CdIBr (0001) surface in P-3m1, no. 164 by r²SCAN+rVV10 => ionization energy 6.51 eV